Relaxed structures from a DFT study of Ru substituting for Al at the Σ7 (321)[-111] symmetric tilt grain boundary in CsCl-type NiAl

They can include metastable forms and reference structures, such as a clean host or a free molecule. Learned potentials proposed many of the starting structures, and made any amorphous part.

A periodic cell (Al101Ni102Ru), relaxed in r2SCAN with the first 30 atoms held:
204
Lattice="8.267 -6.1864 0 6.6136 6.1864 0 0 0 26.4882" pbc="T T T"
Ni 4.889 -1.065 0.619
Ni 9.85 -1.065 0.619
Al 2.415 -1.02 0.623
Al 7.375 -1.02 0.623
Al 12.336 -1.02 0.623
Ni 6.543 5.121 0.619
Al 7.396 -4.945 1.087
Al 4.09 1.241 1.087
Al 9.05 1.241 1.087
Ni 1.607 1.285 1.193
Ni 6.567 1.285 1.193
Ni 11.527 1.285 1.193
Al 2.444 1.019 24.663
Al 7.404 1.019 24.663
Al 12.364 1.019 24.663
Ni 3.351 -1.249 24.97
Al 5.839 -1.201 24.968
Ni 8.311 -1.249 24.97
Al 10.8 -1.201 24.968
Ni 13.272 -1.249 24.97
Al 7.493 4.985 24.968
Ni 8.145 -5.233 25.117
Ni 4.839 0.953 25.117
Ni 9.799 0.953 25.117
Ni 6.596 -3.211 26.038
Al 9.125 -3.242 26.006
Al 5.818 2.944 26.006
Al 10.779 2.944 26.006
Ni 3.29 2.975 26.038
Ni 8.25 2.975 26.038
Al 3.999 -2.756 2.136
Ni 6.433 -2.791 2.07
Al 8.96 -2.757 2.14
Ni 11.396 -2.79 2.074
Al 5.652 3.431 2.139
Ni 8.088 3.394 2.067
Al 0.77 -0.52 2.798
Ni 3.265 -0.488 2.776
Al 5.731 -0.518 2.798
Ni 8.226 -0.488 2.777
Al 10.692 -0.521 2.799
Ni 13.186 -0.49 2.78
Ni 8.149 -4.536 3.529
Ni 4.843 1.653 3.529
Ni 9.806 1.651 3.523
Al 2.376 1.649 3.556
Al 12.298 1.65 3.557
Al 7.336 1.651 3.555
Al 7.352 -2.319 4.322
Al 12.314 -2.317 4.328
Al 9.006 3.867 4.319
Ni 4.892 -2.325 4.354
Ni 9.853 -2.328 4.363
Ni 6.546 3.859 4.359
Ni 1.587 -0.124 5.075
Al 4.059 -0.115 5.085
Ni 6.543 -0.118 5.076
Al 9.016 -0.118 5.083
Ni 11.503 -0.118 5.079
Al 13.977 -0.119 5.091
Al 10.665 2.081 5.848
Ni 6.538 -4.101 5.867
Al 9.009 -4.113 5.851
Ni 3.228 2.088 5.863
Al 5.704 2.082 5.857
Ni 8.188 2.088 5.86
Ni 3.249 -1.904 6.608
Al 5.728 -1.891 6.636
Ni 8.211 -1.911 6.615
Al 10.69 -1.892 6.648
Ni 4.898 4.288 6.63
Al 7.378 4.292 6.641
Ni 8.154 -5.884 7.38
Al 2.383 0.298 7.358
Ni 4.848 0.307 7.373
Al 7.344 0.302 7.361
Ni 9.808 0.315 7.358
Al 12.304 0.305 7.372
Al 7.362 -3.689 8.168
Ni 9.839 -3.671 8.156
Ni 4.885 -3.647 8.158
Al 4.06 2.51 8.161
Ni 6.544 2.532 8.178
Al 9.022 2.511 8.154
Al 4.1 -1.464 8.948
Ni 6.591 -1.492 8.946
Al 9.061 -1.465 8.919
Ni 8.244 4.702 8.947
Ni 11.561 -1.478 8.97
Al 5.755 4.726 8.962
Al 8.975 -5.482 9.619
Ni 3.143 0.676 9.629
Al 5.675 0.711 9.603
Ni 8.12 0.676 9.639
Al 10.637 0.73 9.594
Ni 13.069 0.658 9.671
Ni 8.272 -3.189 10.446
Al 10.753 -3.224 10.442
Ni 4.963 3.006 10.447
Ni 9.914 2.99 10.45
Al 5.775 -3.234 10.457
Al 7.439 2.972 10.451
Ni 9.95 -1.034 11.185
Ni 5.017 -1.056 11.316
Al 2.471 -1.054 11.402
Al 7.44 -1.078 11.402
Ni 6.653 5.13 11.366
Al 12.363 -1.075 11.573
Al 7.392 -5.032 11.781
Al 4.094 1.122 11.754
Al 9.043 1.11 11.788
Ni 1.56 1.195 11.761
Ni 6.547 1.156 11.752
Ni 11.454 1.151 11.791
Al 4.153 -2.856 12.73
Al 9.166 -2.785 12.741
Al 5.82 3.256 12.734
Ni 6.656 -2.978 12.802
Ni 3.397 3.126 12.798
Ni 8.31 3.237 12.782
Ni 8.315 -4.961 13.913
Al 12.405 1.014 13.916
Al 2.517 1.089 13.895
Al 7.474 1.091 13.908
Ni 5.007 1.155 13.908
Ni 9.924 1.361 13.913
Ru 10.677 -1.02 13.996
Al 7.418 5.048 14.242
Al 5.759 -1.157 14.268
Ni 13.221 -1.288 14.403
Ni 8.129 -1.267 14.486
Ni 3.295 -1.211 14.457
Ni 6.725 -3.359 15.337
Al 9.236 -3.27 15.337
Ni 3.433 2.918 15.288
Ni 8.389 2.895 15.332
Al 5.885 2.828 15.385
Al 10.857 2.89 15.409
Al 9.128 0.537 15.989
Ni 1.631 0.572 16.026
Al 4.137 0.601 16.047
Ni 6.606 0.55 16.047
Al 14.068 0.566 16.035
Ni 11.571 0.637 16.1
Ni 10.053 -1.558 16.738
Al 2.543 -1.577 16.814
Ni 5.043 -1.565 16.797
Al 7.51 -1.607 16.814
Al 12.464 -1.566 16.76
Ni 6.705 4.592 16.753
Al 2.541 2.375 17.546
Al 5.849 -3.814 17.587
Ni 8.324 -3.827 17.58
Ni 5.003 2.378 17.607
Al 7.499 2.359 17.558
Ni 9.955 2.369 17.615
Al 0.877 0.146 18.337
Ni 13.276 0.145 18.311
Ni 3.354 0.159 18.32
Ni 8.316 0.156 18.298
Al 5.838 0.159 18.353
Al 10.793 0.154 18.356
Ni 6.677 -2.063 19.109
Ni 11.643 -2.064 19.082
Al 4.196 -2.047 19.113
Al 9.168 -2.047 19.077
Al 5.854 4.139 19.094
Ni 8.332 4.112 19.105
Ni 9.957 -4.259 19.842
Al 7.49 -4.281 19.869
Al 4.178 1.91 19.88
Ni 6.65 1.935 19.853
Al 9.138 1.904 19.886
Ni 11.608 1.931 19.868
Al 2.565 -0.304 20.593
Al 7.532 -0.301 20.588
Ni 10.016 -0.298 20.649
Al 12.486 -0.306 20.592
Ni 6.706 5.889 20.639
Ni 5.061 -0.292 20.654
Ni 8.343 -2.554 21.425
Al 5.858 -2.513 21.398
Al 10.818 -2.516 21.383
Ni 5.032 3.635 21.434
Ni 9.993 3.632 21.446
Al 7.509 3.672 21.397
Ni 6.604 -4.721 22.145
Ni 3.296 1.464 22.15
Al 9.125 -4.759 22.199
Al 5.819 1.432 22.206
Al 10.778 1.425 22.211
Ni 8.255 1.462 22.154
Ni 11.752 -0.754 22.849
Ni 6.792 -0.747 22.847
Ni 1.833 -0.749 22.851
Al 4.254 -0.689 22.888
Al 9.213 -0.697 22.884
Al 5.906 5.495 22.884
Al 7.477 -3.114 23.726
Ni 4.993 -3.018 23.657
Ni 9.953 -3.017 23.652
Al 4.169 3.073 23.728
Al 9.128 3.071 23.732
Ni 6.646 3.17 23.659

A periodic cell (Al101Ni102Ru), relaxed in r2SCAN with the first 30 atoms held:
204
Lattice="8.267 -6.1864 0 6.6136 6.1864 0 0 0 26.4882" pbc="T T T"
Ni 4.889 -1.065 0.619
Ni 9.85 -1.065 0.619
Al 2.415 -1.02 0.623
Al 7.375 -1.02 0.623
Al 12.336 -1.02 0.623
Ni 6.543 5.121 0.619
Al 7.396 -4.945 1.087
Al 4.09 1.241 1.087
Al 9.05 1.241 1.087
Ni 1.607 1.285 1.193
Ni 6.567 1.285 1.193
Ni 11.527 1.285 1.193
Al 2.444 1.019 24.663
Al 7.404 1.019 24.663
Al 12.364 1.019 24.663
Ni 3.351 -1.249 24.97
Al 5.839 -1.201 24.968
Ni 8.311 -1.249 24.97
Al 10.8 -1.201 24.968
Ni 13.272 -1.249 24.97
Al 7.493 4.985 24.968
Ni 8.145 -5.233 25.117
Ni 4.839 0.953 25.117
Ni 9.799 0.953 25.117
Ni 6.596 -3.211 26.038
Al 9.125 -3.242 26.006
Al 5.818 2.944 26.006
Al 10.779 2.944 26.006
Ni 3.29 2.975 26.038
Ni 8.25 2.975 26.038
Ni 6.424 -2.781 2.07
Ni 11.386 -2.784 2.072
Al 3.987 -2.745 2.134
Al 8.948 -2.746 2.137
Al 5.64 3.439 2.138
Ni 8.076 3.401 2.064
Al 0.76 -0.505 2.795
Ni 3.257 -0.47 2.779
Al 5.721 -0.5 2.799
Ni 8.218 -0.469 2.77
Al 10.681 -0.505 2.797
Ni 13.177 -0.473 2.775
Ni 8.134 -4.516 3.526
Ni 4.825 1.674 3.536
Ni 9.788 1.67 3.522
Al 2.358 1.67 3.561
Al 7.318 1.671 3.558
Al 12.278 1.67 3.553
Al 7.329 -2.288 4.318
Al 12.291 -2.289 4.326
Al 8.982 3.892 4.315
Ni 4.864 -2.293 4.353
Ni 9.82 -2.293 4.361
Ni 6.522 3.886 4.358
Ni 1.553 -0.096 5.074
Al 4.035 -0.08 5.099
Ni 6.515 -0.079 5.081
Al 8.989 -0.083 5.083
Ni 11.474 -0.084 5.075
Al 13.95 -0.089 5.086
Ni 6.499 -4.064 5.852
Al 8.977 -4.079 5.851
Ni 3.203 2.129 5.867
Al 5.675 2.12 5.872
Ni 8.156 2.122 5.86
Al 10.633 2.116 5.853
Ni 3.217 -1.876 6.602
Ni 8.182 -1.869 6.612
Al 10.656 -1.85 6.641
Al 5.691 -1.848 6.622
Ni 4.866 4.328 6.626
Al 7.338 4.324 6.65
Al 2.336 0.341 7.327
Al 12.254 0.356 7.35
Ni 8.092 -5.854 7.385
Ni 9.762 0.35 7.373
Ni 4.832 0.35 7.423
Al 7.306 0.361 7.363
Al 7.326 -3.618 8.142
Al 8.971 2.56 8.147
Ni 4.846 -3.575 8.186
Ni 9.809 -3.61 8.158
Al 4.029 2.568 8.168
Ni 6.491 2.581 8.222
Al 4.042 -1.397 8.949
Ni 6.563 -1.412 8.884
Al 9.031 -1.409 8.944
Ni 8.221 4.756 8.943
Ni 11.52 -1.41 8.951
Al 5.711 4.792 8.994
Ni 3.035 0.758 9.542
Al 8.906 -5.443 9.6
Ni 8.069 0.755 9.628
Al 10.582 0.765 9.592
Ni 12.998 0.812 9.591
Al 5.575 0.722 9.725
Al 10.735 -3.184 10.444
Ni 8.208 -3.138 10.406
Ni 9.852 3.017 10.411
Al 5.712 -3.025 10.511
Ni 4.953 3.071 10.464
Al 7.403 3.095 10.494
Ni 9.973 -1.013 11.321
Al 7.436 -1.026 11.357
Al 12.414 -1.001 11.425
Al 2.57 -0.985 11.472
Al 7.355 -4.986 11.718
Ni 1.498 1.225 11.706
Ni 11.488 1.23 11.712
Ni 6.683 5.164 11.727
Ru 4.027 1.105 11.774
Ni 6.602 1.233 11.781
Al 9.045 1.176 11.761
Ni 5.187 -0.948 12.144
Al 9.072 -2.856 12.725
Ni 11.517 -2.859 12.744
Al 4.107 -2.96 12.772
Ni 6.664 -2.965 12.829
Al 5.685 3.2 12.781
Ni 8.291 3.229 12.795
Al 2.577 1.06 13.805
Ni 8.323 -5.071 13.857
Ni 5.129 1 13.924
Al 7.543 1.032 13.919
Al 12.461 1.049 13.871
Ni 10 1.115 13.908
Al 10.779 -1.196 14.312
Al 7.474 4.979 14.281
Ni 3.377 -1.252 14.41
Al 5.879 -1.278 14.45
Ni 13.26 -1.27 14.422
Ni 8.335 -1.267 14.532
Ni 3.515 2.797 15.271
Ni 8.46 2.831 15.324
Ni 6.809 -3.411 15.357
Al 9.255 -3.415 15.355
Al 5.951 2.762 15.39
Al 10.896 2.776 15.408
Ni 1.719 0.5 15.974
Ni 11.63 0.496 16.032
Al 14.129 0.506 16.031
Al 4.203 0.522 16.057
Ni 6.672 0.487 16.077
Al 9.168 0.532 16.072
Ni 5.087 -1.658 16.817
Al 7.561 -1.665 16.841
Ni 10.056 -1.657 16.778
Al 12.521 -1.661 16.788
Al 2.602 -1.636 16.8
Ni 6.756 4.534 16.763
Al 2.592 2.305 17.546
Al 5.895 -3.889 17.587
Ni 8.37 -3.885 17.597
Ni 5.053 2.31 17.607
Al 7.549 2.318 17.576
Ni 10.012 2.325 17.623
Al 0.925 0.095 18.323
Ni 3.397 0.103 18.328
Ni 8.349 0.108 18.328
Al 10.84 0.098 18.343
Ni 13.323 0.088 18.31
Al 5.875 0.1 18.367
Al 4.232 -2.096 19.127
Ni 6.709 -2.115 19.127
Al 9.195 -2.099 19.108
Ni 11.67 -2.115 19.091
Al 5.889 4.087 19.102
Ni 8.367 4.08 19.113
Ni 9.989 -4.308 19.841
Al 7.518 -4.329 19.879
Al 4.211 1.866 19.882
Ni 6.684 1.887 19.87
Al 9.17 1.865 19.892
Ni 11.64 1.88 19.868
Al 2.596 -0.339 20.598
Al 7.559 -0.342 20.602
Ni 10.052 -0.332 20.647
Al 12.518 -0.347 20.589
Ni 6.745 5.851 20.641
Ni 5.091 -0.329 20.665
Al 5.875 -2.552 21.404
Ni 8.356 -2.59 21.434
Al 10.836 -2.552 21.387
Ni 5.051 3.598 21.438
Al 7.53 3.638 21.398
Ni 10.009 3.6 21.447
Ni 6.618 -4.755 22.155
Al 9.14 -4.784 22.207
Ni 3.313 1.436 22.155
Al 5.833 1.405 22.22
Ni 8.272 1.435 22.164
Al 10.792 1.399 22.219
Ni 1.841 -0.772 22.847
Ni 6.802 -0.773 22.849
Ni 11.764 -0.779 22.844
Al 4.262 -0.716 22.887
Al 9.224 -0.724 22.879
Al 5.917 5.468 22.878
Al 7.484 -3.128 23.729
Ni 4.997 -3.026 23.661
Ni 9.959 -3.026 23.654
Al 4.176 3.062 23.73
Al 9.136 3.061 23.734
Ni 6.652 3.162 23.66

A periodic cell (Al101Ni102Ru), relaxed in r2SCAN with the first 30 atoms held:
204
Lattice="8.267 -6.1864 0 6.6136 6.1864 0 0 0 26.4882" pbc="T T T"
Ni 4.889 -1.065 0.619
Ni 9.85 -1.065 0.619
Al 2.415 -1.02 0.623
Al 7.375 -1.02 0.623
Al 12.336 -1.02 0.623
Ni 6.543 5.121 0.619
Al 7.396 -4.945 1.087
Al 4.09 1.241 1.087
Al 9.05 1.241 1.087
Ni 1.607 1.285 1.193
Ni 6.567 1.285 1.193
Ni 11.527 1.285 1.193
Al 2.444 1.019 24.663
Al 7.404 1.019 24.663
Al 12.364 1.019 24.663
Ni 3.351 -1.249 24.97
Al 5.839 -1.201 24.968
Ni 8.311 -1.249 24.97
Al 10.8 -1.201 24.968
Ni 13.272 -1.249 24.97
Al 7.493 4.985 24.968
Ni 8.145 -5.233 25.117
Ni 4.839 0.953 25.117
Ni 9.799 0.953 25.117
Ni 6.596 -3.211 26.038
Al 9.125 -3.242 26.006
Al 5.818 2.944 26.006
Al 10.779 2.944 26.006
Ni 3.29 2.975 26.038
Ni 8.25 2.975 26.038
Al 4.001 -2.751 2.137
Ni 6.438 -2.787 2.07
Ni 11.397 -2.785 2.071
Al 8.963 -2.749 2.139
Al 5.654 3.436 2.137
Ni 8.09 3.4 2.07
Al 0.775 -0.511 2.798
Ni 3.268 -0.48 2.776
Al 5.733 -0.511 2.796
Ni 8.227 -0.479 2.778
Al 10.693 -0.511 2.799
Ni 13.191 -0.48 2.774
Ni 8.153 -4.525 3.525
Ni 4.846 1.663 3.527
Ni 9.805 1.664 3.529
Al 2.379 1.662 3.556
Al 7.339 1.661 3.556
Al 12.298 1.659 3.556
Al 7.357 -2.304 4.32
Al 12.316 -2.302 4.322
Al 9.009 3.884 4.323
Ni 4.895 -2.313 4.357
Ni 9.855 -2.31 4.362
Ni 6.549 3.877 4.356
Ni 1.589 -0.1 5.077
Al 4.06 -0.099 5.084
Ni 6.546 -0.103 5.072
Al 9.023 -0.097 5.089
Ni 11.508 -0.102 5.078
Al 13.982 -0.098 5.086
Al 5.708 2.099 5.849
Ni 6.537 -4.079 5.861
Al 9.016 -4.09 5.851
Ni 3.232 2.109 5.864
Ni 8.188 2.114 5.867
Al 10.666 2.097 5.855
Ni 3.255 -1.879 6.617
Al 5.734 -1.872 6.636
Ni 8.223 -1.889 6.61
Al 10.698 -1.865 6.647
Ni 4.915 4.307 6.61
Al 7.391 4.323 6.644
Al 7.35 0.323 7.348
Ni 8.16 -5.857 7.375
Al 2.391 0.329 7.368
Ni 4.854 0.322 7.366
Ni 9.808 0.331 7.386
Al 12.309 0.327 7.358
Al 4.068 2.541 8.142
Al 7.37 -3.66 8.154
Ni 4.892 -3.621 8.171
Ni 9.847 -3.621 8.168
Al 9.024 2.544 8.161
Ni 6.555 2.562 8.154
Ni 6.618 -1.462 8.927
Al 4.119 -1.423 8.959
Al 9.081 -1.422 8.959
Ni 11.583 -1.445 8.964
Ni 8.274 4.741 8.965
Al 5.779 4.758 8.957
Al 8.994 -5.447 9.606
Ni 3.182 0.738 9.643
Al 5.685 0.723 9.588
Ni 8.119 0.723 9.608
Al 10.64 0.739 9.604
Ni 13.072 0.696 9.634
Al 5.781 -3.171 10.444
Ni 8.259 -3.152 10.423
Al 10.74 -3.158 10.444
Ni 4.951 2.989 10.365
Ni 9.921 3.027 10.428
Al 7.404 3.029 10.491
Al 2.541 -1.004 11.419
Ni 5.036 -1.005 11.416
Al 7.471 -1.035 11.397
Ni 10.046 -1.008 11.413
Ni 6.741 5.199 11.369
Al 12.521 -1.11 11.553
Al 7.41 -5.005 11.745
Ni 1.585 1.23 11.74
Ni 6.557 1.174 11.705
Al 9.06 1.174 11.739
Ni 11.532 1.173 11.735
Al 4.129 1.253 11.776
Al 4.16 -2.909 12.732
Al 9.078 -2.872 12.733
Ni 8.388 3.258 12.738
Ni 6.648 -2.948 12.77
Ni 11.517 -2.945 12.804
Ru 5.81 3.29 12.894
Ni 8.304 -5.021 13.899
Ni 4.964 1 13.911
Al 2.503 1.06 13.877
Al 7.434 1.137 13.863
Ni 9.955 1.134 13.882
Al 12.426 1.106 13.891
Al 7.362 4.993 14.168
Al 5.785 -1.222 14.304
Al 10.702 -1.166 14.283
Ni 3.305 -1.23 14.427
Ni 8.247 -1.219 14.452
Ni 13.121 -1.171 14.498
Ni 8.376 2.903 15.244
Ni 6.748 -3.332 15.322
Ni 3.428 2.844 15.306
Al 5.858 2.811 15.326
Al 9.192 -3.366 15.377
Al 10.821 2.812 15.38
Ni 1.618 0.502 16.006
Ni 6.6 0.507 16.024
Ni 11.553 0.521 16.025
Al 9.085 0.576 16.028
Al 14.053 0.554 16.047
Al 4.129 0.541 16.056
Al 2.541 -1.63 16.798
Ni 5.038 -1.634 16.79
Al 7.506 -1.62 16.812
Ni 9.993 -1.612 16.771
Al 12.457 -1.626 16.817
Ni 6.696 4.559 16.778
Al 7.495 2.34 17.529
Al 5.841 -3.856 17.564
Ni 8.31 -3.846 17.6
Al 2.534 2.331 17.552
Ni 5.011 2.343 17.575
Ni 9.97 2.327 17.61
Al 0.872 0.119 18.335
Ni 3.344 0.118 18.313
Al 5.83 0.125 18.339
Ni 8.311 0.135 18.308
Al 10.793 0.122 18.344
Ni 13.274 0.121 18.322
Al 4.191 -2.079 19.107
Ni 6.667 -2.09 19.107
Al 9.152 -2.073 19.102
Ni 11.627 -2.092 19.104
Al 5.846 4.107 19.101
Ni 8.322 4.09 19.104
Ni 9.956 -4.284 19.845
Ni 6.651 1.907 19.838
Al 7.485 -4.301 19.879
Al 4.179 1.883 19.867
Al 9.136 1.883 19.878
Ni 11.611 1.902 19.865
Al 2.564 -0.325 20.59
Ni 5.057 -0.314 20.647
Al 7.524 -0.323 20.59
Ni 10.014 -0.314 20.649
Al 12.484 -0.329 20.593
Ni 6.707 5.871 20.644
Ni 8.334 -2.572 21.436
Al 5.852 -2.532 21.396
Al 10.811 -2.536 21.392
Ni 5.027 3.611 21.437
Ni 9.984 3.614 21.435
Al 7.503 3.651 21.392
Ni 6.599 -4.74 22.147
Ni 3.297 1.448 22.145
Ni 8.255 1.448 22.149
Al 9.123 -4.772 22.206
Al 5.817 1.415 22.202
Al 10.774 1.413 22.213
Ni 1.829 -0.763 22.846
Ni 6.789 -0.76 22.848
Ni 11.749 -0.765 22.847
Al 4.251 -0.706 22.882
Al 9.21 -0.709 22.883
Al 5.904 5.479 22.882
Al 7.474 -3.121 23.728
Ni 4.989 -3.023 23.657
Ni 9.951 -3.023 23.657
Al 4.168 3.064 23.729
Al 9.127 3.066 23.729
Ni 6.644 3.163 23.656

A slab (Al101Ni102Ru), relaxed in r2SCAN with the first 30 atoms held:
204
Lattice="8.267 -6.1864 0 6.6136 6.1864 0 0 0 38.38" pbc="T T F"
Al 2.469 1.008 17.353
Al 7.429 1.008 17.353
Al 12.389 1.008 17.353
Ni 3.372 -1.266 17.664
Ni 8.333 -1.266 17.664
Ni 13.293 -1.266 17.664
Al 5.861 -1.213 17.665
Al 10.822 -1.213 17.665
Al 7.515 4.973 17.665
Ni 8.164 -5.253 17.869
Ni 4.858 0.933 17.869
Ni 9.818 0.933 17.869
Al 9.157 -3.253 18.703
Ni 6.627 -3.219 18.742
Al 5.85 2.933 18.703
Al 10.81 2.933 18.703
Ni 3.32 2.967 18.742
Ni 8.281 2.967 18.742
Ni 4.914 -1.077 19.807
Ni 9.875 -1.077 19.807
Al 2.439 -1.022 19.806
Al 7.399 -1.022 19.806
Al 12.36 -1.022 19.806
Ni 6.568 5.109 19.807
Al 7.417 -4.951 20.29
Al 4.11 1.235 20.29
Al 9.071 1.235 20.29
Ni 1.628 1.28 20.394
Ni 6.588 1.28 20.394
Ni 11.548 1.28 20.394
Al 2.546 0.943 6.488
Al 7.506 0.943 6.488
Al 12.466 0.943 6.488
Ni 8.287 -5.304 6.647
Ni 4.981 0.883 6.647
Ni 9.941 0.883 6.647
Al 5.888 -1.257 7.114
Al 10.848 -1.257 7.114
Al 7.542 4.929 7.114
Ni 3.403 -1.179 7.312
Ni 8.363 -1.179 7.312
Ni 13.323 -1.179 7.312
Al 9.189 -3.422 7.82
Al 5.882 2.764 7.82
Al 10.842 2.764 7.821
Ni 6.74 -3.413 7.937
Ni 3.433 2.773 7.937
Ni 8.393 2.773 7.937
Al 4.208 0.54 8.791
Al 9.168 0.54 8.791
Al 14.129 0.54 8.791
Ni 1.72 0.553 8.775
Ni 6.68 0.553 8.776
Ni 11.64 0.553 8.776
Al 2.571 -1.677 9.488
Ni 5.059 -1.708 9.464
Al 7.531 -1.677 9.488
Ni 10.019 -1.708 9.464
Al 12.491 -1.677 9.488
Ni 6.713 4.478 9.463
Al 5.895 -3.88 10.235
Al 2.589 2.306 10.235
Al 7.549 2.306 10.235
Ni 8.39 -3.879 10.258
Ni 5.083 2.307 10.258
Ni 10.044 2.307 10.258
Al 0.907 0.08 11.031
Ni 3.385 0.081 11.032
Al 5.867 0.08 11.031
Ni 8.345 0.081 11.032
Al 10.827 0.08 11.031
Ni 13.305 0.081 11.032
Al 4.228 -2.114 11.799
Ni 6.705 -2.129 11.773
Al 9.188 -2.114 11.799
Ni 11.665 -2.129 11.772
Al 5.881 4.072 11.799
Ni 8.358 4.057 11.773
Ni 9.999 -4.316 12.544
Ni 6.692 1.87 12.544
Ni 11.652 1.87 12.544
Al 7.527 -4.33 12.553
Al 4.22 1.856 12.554
Al 9.18 1.856 12.554
Al 2.591 -0.36 13.29
Al 7.552 -0.36 13.29
Al 12.512 -0.36 13.29
Ni 5.079 -0.336 13.335
Ni 10.039 -0.336 13.335
Ni 6.733 5.85 13.335
Al 5.884 -2.557 14.078
Ni 8.364 -2.602 14.127
Al 10.845 -2.558 14.078
Ni 5.058 3.585 14.127
Al 7.538 3.629 14.078
Ni 10.018 3.585 14.127
Ni 6.634 -4.76 14.834
Ni 3.327 1.426 14.835
Ni 8.287 1.427 14.834
Al 9.156 -4.796 14.896
Al 5.85 1.391 14.897
Al 10.81 1.391 14.897
Ni 1.854 -0.791 15.54
Ni 6.814 -0.79 15.54
Ni 11.774 -0.791 15.539
Al 4.277 -0.73 15.574
Al 9.237 -0.729 15.575
Al 5.93 5.457 15.575
Ni 5.026 -3.038 16.346
Ni 9.987 -3.038 16.345
Ni 6.68 3.148 16.346
Al 7.508 -3.15 16.428
Al 4.201 3.037 16.428
Al 9.161 3.037 16.428
Al 4.008 -2.75 21.328
Ni 6.447 -2.779 21.26
Ni 11.406 -2.78 21.262
Al 8.969 -2.748 21.328
Al 5.663 3.437 21.329
Ni 8.101 3.406 21.264
Al 0.783 -0.501 21.994
Ni 3.279 -0.48 21.968
Al 5.745 -0.502 21.995
Ni 8.241 -0.478 21.971
Al 10.703 -0.501 21.989
Ni 13.198 -0.478 21.964
Ni 8.149 -4.51 22.725
Al 2.375 1.667 22.749
Ni 4.841 1.671 22.722
Ni 9.801 1.673 22.726
Al 12.298 1.671 22.748
Al 7.338 1.668 22.757
Ni 4.888 -2.287 23.546
Al 7.354 -2.284 23.516
Ni 9.852 -2.282 23.549
Al 12.314 -2.286 23.516
Al 9.004 3.898 23.521
Ni 6.539 3.903 23.551
Ni 1.577 -0.084 24.295
Al 4.055 -0.083 24.292
Ni 6.546 -0.091 24.296
Al 9.019 -0.076 24.302
Ni 11.506 -0.086 24.272
Al 13.976 -0.077 24.286
Ni 6.518 -4.058 25.039
Al 8.998 -4.062 25.038
Ni 3.209 2.124 25.036
Al 5.688 2.114 25.032
Al 10.647 2.114 25.036
Ni 8.166 2.124 25.065
Ni 3.233 -1.855 25.825
Al 5.711 -1.85 25.838
Ni 8.194 -1.845 25.826
Al 10.679 -1.837 25.839
Ni 4.897 4.336 25.817
Al 7.365 4.341 25.838
Ni 8.178 -5.83 26.587
Ni 4.871 0.35 26.595
Al 2.395 0.364 26.582
Al 7.355 0.36 26.599
Ni 9.829 0.357 26.624
Al 12.311 0.359 26.567
Al 7.342 -3.605 27.322
Ni 9.815 -3.601 27.331
Al 4.027 2.561 27.311
Ni 6.498 2.572 27.317
Al 8.991 2.56 27.344
Ni 11.454 2.558 27.323
Al 4.059 -1.405 28.141
Ni 11.524 -1.401 28.141
Ni 8.209 4.788 28.131
Ni 6.554 -1.397 28.157
Al 9.018 -1.399 28.165
Al 5.689 4.799 28.179
Ni 13.167 0.838 28.807
Al 9.015 -5.369 28.857
Ni 3.233 0.785 28.879
Al 5.702 0.792 28.884
Ni 8.187 0.783 28.915
Al 10.681 0.766 28.918
Ni 4.83 2.958 29.539
Al 5.654 -3.181 29.581
Ni 8.126 -3.175 29.61
Al 10.641 -3.146 29.591
Al 7.325 3.014 29.566
Ni 9.796 3.019 29.594
Ni 6.634 5.271 30.4
Al 2.42 -0.935 30.536
Ni 4.903 -0.937 30.453
Ni 9.828 -0.943 30.515
Al 7.34 -0.935 30.585
Ru 12.364 -0.93 30.576
Ni 1.536 1.29 31.043
Ni 6.491 1.345 31.072
Ni 11.421 1.291 31.094
Al 7.277 -5.06 31.221
Al 4.016 1.244 31.254
Al 8.976 1.237 31.274
Ni 6.437 -2.863 31.723
Ni 11.331 -2.8 31.737
Ni 8.074 3.385 31.715
Al 5.586 3.552 31.812
Al 8.934 -2.808 31.903
Al 3.989 -2.75 31.882
